Simulation summary

When a neutral vacant selenium site (Va_{Se}) in NbWS2Se2 (P-6m2, No. 187) (24-atom supercell, referenced to the pure elements) is calculated with PBE+D3(BJ), the defect formation enthalpy ΔHf is 3.25 eV. When a neutral vacant oxygen site (Va_{O}) (next to 1 Hf and 1 Zr) in ordered Hf0.75Zr0.25O2 (P-42m, No. 111) (48-atom supercell, referenced to the pure elements) is calculated with r2SCAN, the defect formation enthalpy ΔHf is 6.31 eV.